[transition-state theory on rev-vdW-DF2//r2SCAN+rVV10] clean W(110) surface, reaction HfCl4 → HfCl3* + Cl* at a full inhibitor layer of (dimethylamino)dimethyl(3,3,3-trifluoropropyl)silane (bound by SiMe2(C2H4CF3)(NMe2) → SiC6H13NF3* + CH3*; 1.3 per nm²), surface cell area 1.48 nm², p = 10 Pa (remark: not checked against measurements; the inhibitors move aside, over an unknown barrier; with estimated vibrations): Arrhenius activation energy referenced to the adsorbed state at 250 °C = 0.15 eV, log10 of the surface reaction rate constant relative to the adsorbed state, k in s⁻¹, T = 250 °C = 11.7, log k_b (base 10, backward reaction, s⁻¹) at 250 °C = 11.4, base-10 logarithm of the per-site forward rate in s⁻¹ at 250 °C, assuming no reverse reaction = 4.1
[r2SCAN+rVV10] wurtzite-type CoO(0001) surface with a bridging OH coverage of 5.7 nm⁻² (model of the native oxide of Co), reaction O-H* + Mo(C6H6)2 → O-Mo(C6H6)(C6H6·H)*, cell footprint 1.40 nm² (remark: this method missed its lab check on barriers; a lower path may exist): activation barrier relative to the adsorbed state = 1.64 eV
[transition-state theory on HSE06-D3(BJ)//r2SCAN+rVV10] Si(100)-(2×1) surface with one OH and one H per dimer and all OH groups aligned on one side of the row, reaction O-H* + Ru(dmbd)(CO)3 → O-Ru(CO)3(dmbd·H)* (Ru(dmbd)(CO)3 = tricarbonyl(2,3-dimethylbutadiene)ruthenium), surface cell area 1.18 nm², p = 10 Pa (remark: r2SCAN+rVV10 missed its lab check on sticking probabilities; the product can fall back, so it assumes a further step that takes 1 s; the saddle may be that of another motion): log10(net TOF / s⁻¹) at 150 °C, without competing reactions = -12.0, log10(net TOF / s⁻¹) at 250 °C, without competing reactions = -12.7, log10(net TOF / s⁻¹) at 350 °C, without competing reactions = -13.1, log10(net TOF / s⁻¹) at 450 °C, without competing reactions = -13.4
[optB88-vdW//r2SCAN+rVV10] clean NiAl (110) facet, reaction MoO2Cl2 → MoOCl2* + O* at a full inhibitor layer of butanethiol (bound by BuSH → C4H9S* + ½ H2; 6.5 per nm²), cell footprint 0.92 nm² (remark: not checked against measurements; includes a rearrangement of the surface; the inhibitors move aside, over an unknown barrier): ΔE, separated reactants → adsorbed products = -0.35 eV
[rev-vdW-DF2//r2SCAN+rVV10] Cl-covered Si0.5Ge0.5(100)-(2×1) in which both atoms of every dimer carry one Cl each, reaction PH2(tBu) → PH(tBu)* + H* (PH2(tBu) = (tert-butyl)phosphine), cell footprint 1.22 nm² (remark: r2SCAN+rVV10 missed its lab check on barriers; a lower, reacted state exists; one random arrangement of the alloy): activation barrier relative to the adsorbed state = 1.05 eV
[transition-state theory on optB88-vdW//r2SCAN+rVV10] amorphous HfO2 with 6.7 OH per nm², carrying the product of O-H* + Ru(C6H6)(chd) → O-Ru(C6H6)(chd·H)*, reaction Ru(C6H6)(chd·H)* + H2 → RuH(C6H6)* + chd·H2, 1.19 nm² cell, gas at 10 Pa (remark: not checked against measurements; a lower path may exist; one patch of a glass that a learned potential made; other bonds change too): Arrhenius activation energy referenced to the adsorbed state at 250 °C = 0.81 eV, log10 of the surface reaction rate constant relative to the adsorbed state, k in s⁻¹, T = 250 °C = 3.3, log k_b (base 10, backward reaction, s⁻¹) at 250 °C = 10.6, log10 of the reaction probability per surface collision at 250 °C = -8.8
[transition-state theory on rev-vdW-DF2//r2SCAN+rVV10] bare Mo(110), reaction [C4H9S]* + AlCl3 → Cl* + [C4H9S]AlCl2 at a full inhibitor layer of butanethiol (bound by BuSH → C4H9S* + ½ H2; 5.9 per nm²), 1.54 nm² cell, gas at 10 Pa (remark: not checked against measurements; from a constrained structure, not a true saddle; the products lie above the transition state; the top may be a constrained point on the way into the layer; with estimated vibrations): log10(net TOF / s⁻¹) at 150 °C, without competing reactions = -23.4, log10(net TOF / s⁻¹) at 250 °C, without competing reactions = -18.8, log10(net TOF / s⁻¹) at 350 °C, without competing reactions = -15.7
[transition-state theory on optB88-vdW//r2SCAN+rVV10] TiN(111) terminated by a full O overlayer where the next N plane would sit, with one H per three O, reaction Ru(cymene)(chd) → C16H21Ru* + H* (by C-H scission; Ru(cymene)(chd) = (1,3-cyclohexadiene)(p-cymene)ruthenium), surface cell area 0.93 nm², p = 10 Pa (remark: r2SCAN+rVV10 missed its lab check on sticking probabilities; crowded by its periodic images; with estimated vibrations): log10 of the surface reaction rate constant relative to the adsorbed state, k in s⁻¹, T = 250 °C = -14.6
[r2SCAN+rVV10] clean Ru(0001) surface, reaction C3H8N* + H2O → NMe3 + OH* at a full inhibitor layer of trimethylamine (bound by NMe3 → C3H8N* + ½ H2; 3.2 per nm²), cell footprint 1.57 nm²: d_TS(H–C) of the bond formed in the reaction = 1.42 Å, d_TS(O–H) of the bond cleaved in the reaction = 1.29 Å, shorter of the two scissile carbon–ruthenium bond distances at the transition state = 2.39 Å, longer of the two scissile C–Ru bond lengths in the TS geometry = 3.53 Å, d_TS(N–Ru) of the bond cleaved in the reaction = 2.26 Å, minimum possible magnitude of the transition state's imaginary frequency = 1410 1/cm
[rev-vdW-DF2//r2SCAN+rVV10] OH/NH-covered β-Si3N4(0001), with 6.0 OH nm⁻² and 6.0 NH nm⁻², reaction O-H* + Si(nPr)(OMe)3 → O-Si(nPr)(OMe)2* + MeOH (Si(nPr)(OMe)3 = trimethoxy(propyl)silane), cell footprint 1.50 nm² (remark: not checked against measurements; the slab has a lower form): ΔE, separated reactants → adsorbed products = -0.70 eV, E(separated products) − E(separated reactants) = -0.63 eV, desorption energy of the gaseous by-product = 0.07 eV
[transition-state theory on HSE06-D3(BJ)//r2SCAN+rVV10] hydroxylated rutile SnO2(110), with 4.7 terminal OH and 4.7 bridging OH per nm², reaction O-H* + MoCl5 → O-MoCl4* + HCl at a full inhibitor layer of (dimethylamino)trimethylsilane (bound by SiMe3(NMe2) + H* → SiC3H9* + C2H7N; 2.3 per nm²), less one molecule per cell,, 1.29 nm² cell, gas at 10 Pa (remark: not checked against measurements; sensitive to the slab's thickness; with estimated vibrations): log10(net TOF / s⁻¹) at 250 °C, without competing reactions = 4.1, log10(net TOF / s⁻¹) at 400 °C, without competing reactions = 4.1, log10(net TOF / s⁻¹) at 550 °C, without competing reactions = 3.8
[optB88-vdW//r2SCAN+rVV10] amorphous Al2O3 with 7.2 OH per nm², reaction ZnEt2 → ZnEt* + Et* (ZnEt2 = diethylzinc), 1.11 nm² cell (remark: r2SCAN+rVV10 missed its lab check on barriers; an approximate top, which may be no true saddle; one patch of a glass that a learned potential made; other bonds change too; the slab has a lower form): activation barrier relative to the adsorbed state = 1.23 eV, ΔE_TS (vs. separated reactants) = 0.13 eV
[r2SCAN+rVV10] clean Cu(111) surface, reaction Ru(tmm)(CO)3 → Ru(tmm)(CO)2* + CO* (Ru(tmm)(CO)3 = tricarbonyl(trimethylenemethane)ruthenium) at a full inhibitor layer of 1,3-diisopropylimidazol-2-ylidene (bound by IiPr → IiPr*; 1.3 per nm²), cell footprint 1.48 nm² (remark: the inhibitors move aside, over an unknown barrier): length of the reacting Ru–C bond in the transition-state structure = 2.58 Å, length of the reacting C–Cu bond in the transition-state structure = 1.88 Å
[r2SCAN+rVV10] amorphous SiO2 with 4.1 OH/nm², reaction O-[C3H9Si]* + LaCp3 → O-La(C5H5)2* + [C3H9Si]C5H5 (LaCp3 = tris(cyclopentadienyl)lanthanum) at a full inhibitor layer of (dimethylamino)trimethylsilane (bound by SiMe3(NMe2) + H* → SiC3H9* + C2H7N; 2.8 per nm²), less one molecule per cell,, cell footprint 1.45 nm² (remark: not checked against measurements; one patch of a glass that a learned potential made; the slab has a lower form): ΔE_TS (vs. separated reactants) = 2.14 eV, activation barrier relative to the adsorbed state = 3.16 eV, ΔE, separated reactants → adsorbed products = 0.75 eV, E(separated products) − E(separated reactants) = 0.61 eV
[transition-state theory on r2SCAN+rVV10 (no better than guessing on published processes)] bare NiSi(010), in the setting Pnma, whose b is the shortest axis versus amorphous SiO2 with 4.1 OH per nm², initial uptake of (cyclopentadienyl)tris(dimethylamido)hafnium with no inhibitor, P_prec = 10 Pa (remark: this method missed its lab check on sticking probabilities; first steps on ideal surfaces, not a film's selectivity; one patch of a glass that a learned potential made; the limits are for a further step that takes 1 s or no time; the slab has a lower form; this approach missed its lab check on selectivity; uptake on NiSi(010) may be too high): lower bound of log10 of the NiSi(010)-to-SiO2 uptake-rate ratio at 350 °C = -1.9, upper end of the estimated range of log10 of the NiSi(010)-to-SiO2 uptake rate ratio at 350 °C = 0.0
[transition-state theory on optB88-vdW//r2SCAN+rVV10 (no better than guessing on published processes)] bare copper (Cu(111)) versus amorphous Al2O3 with F at 7.2 per nm², initial uptake of tetrakis(tert-butoxo)hafnium with no inhibitor, P_prec = 10 Pa (remark: r2SCAN+rVV10 missed its lab check on sticking probabilities; first steps on ideal surfaces, not a film's selectivity; one patch of a glass that a learned potential made; the slab has a lower form; this approach missed its lab check on selectivity; uptake on fluorinated Al2O3 may be too high): log10 relative uptake rate of Cu(111) with respect to the fluorinated surface of Al2O3 at 150 °C = -0.5